Computed values

At the HSE06-D3(BJ)//r2SCAN+rVV10 level, the etch step (*O)2SiF2 + HF(g) + NH3(g) → (*O)SiF3 + *OH + NH3(g) (HF breaking the Si-O back bond, with NH3 as the proton's relay; once the site has reacted with 1 HF) on amorphous SiO2 with 1.4 free OH per nm² (at the Si that starts bonded to F at 1.58, F at 1.58, O at 1.59 and O at 1.61 Å, whose 1.59 Å bond breaks, 1.45 nm² cell) (remark: one patch of a glass that a learned potential made; one site of one small amorphous model; the surface is metastable, as it has a lower form) shows a calculated initial thin-slab band gap including surface states of 7.12 eV, a HOMO level of the slab before the etch step (E_vac = 0) of -9.14 eV and an E_LUMO (slab, before reaction, vs. vacuum) of -2.01 eV.